First-principles data

Co₂IrPd₆Pt (P4/mmm) by r2SCAN -> magnetization 0.63 T, magnitude of the spin polarisation P at the Fermi energy 59 %, lowest energy among non-FM spin configurations, referenced to FM 19 meV per magnetic atom
Al31Bi2Sb15As16 (P1) by HSEsol -> ΔEf -0.4 eV per atom
Zr₂TaC₂(010) surface (C2/c) by r2SCAN -> surface energy σ 2.6 J/m2
ZnHfSiO4F2 (Pna21), interstitial Ru by the study of a defect (r2SCAN, against HSE06's band edges) -> energy of formation of the defect with the Fermi energy at the gap centre, in the growth limit that favours it 4.75 eV, midgap interstitial formation energy E_form relative to the elemental phase 4.75 eV
Sc₁₈Hf₄Zn₄₁ (P3), compare: mixture by LDA against the same mixture relaxed again -> E(compound) − E(competing-phase mixture) in DFT-LDA 24 meV per atom
Dy3CdO2(BH4)2Br4F (P3) by r2SCAN+rVV10 (remark: 4f moments left out) -> magnetization M 0.0 Bohr magnetons per atom
Li₅Ag₃Sn₄O₁₂ (C2/m) by r2SCAN+rVV10 -> bulk modulus K 100 GPa
Al₄SnTe₄ (I4̄) by r2SCAN -> magnetization M 0.0 Bohr magnetons per atom
La4Cu2Ga2Si2BrF (R3m) by a learned potential, on slabs that it relaxed and DFT didn't -> Wulff-averaged surface energy from slabs optimized by a machine learning interatomic potential without DFT relaxation 0.62 J/m2, relative area of the predominant {hkl} family on the equilibrium crystal shape (ECS), from MLIP-optimized slabs without DFT reoptimization 65 %, equilibrium morphology flatness from MLFF-optimised slabs without DFT re-optimisation 3.66, elongation of the Wulff construction from slabs optimized with a machine learning interatomic potential but not with DFT 1, Wulff particle sphericity Ψ (surface slabs relaxed by a machine-learning force field, not DFT) 0.69
Ba₃Ag₄ (Immm) by r2SCAN+rVV10 -> area-averaged γ of the equilibrium crystal shape (ECS) 0.54 J/m2, area fraction of the dominant facet family in the Wulff shape 41 %, flatness of the Wulff polyhedron 1.44, Wulff shape elongation 1.05, Wadell sphericity of the Wulff polyhedron 0.90, energy of formation for a particle 5 nanometres in size -0.089 eV per atom
Cu₂TaS₄ (I4̄2m) by r2SCAN+D4 -> mean atomic volume 22 Å^3/atom
LiFeIr₂ (Fm3̄m) by r2SCAN -> bulk modulus K 210 GPa